compound, space group, functional, ΔEf [eV atom⁻¹]
NbCo2Ir, Cmcm, r²SCAN, -0.3
Rb2Np2SnSe6, No. 12, r2SCAN+rVV10, -1.4
Ba2CdS2F2, No. 115, r²SCAN, -2.7
Mg5ZrAu4, No. 123, r²SCAN, -0.5